Calculated properties

h-BN in P63/mmc, C on B's site next to N on B's site, at the measured lattice, charge 0, spin 1/2, about C1 symmetry, nucleus: B with 3 N at 1.43 to 1.44 Å, 2.42 Å from the atom with the most spin, the lower in isotropic coupling's size of 2 such / r²SCAN on HSE06 geometries (remark: in a test radical the isotropic part was over 25% off the all-electron value) / isotropic ¹¹B hyperfine coupling constant: 15.6 MHz / axial part b of the boron-11 hyperfine tensor (where A∥ = a + 2b): 2.33 MHz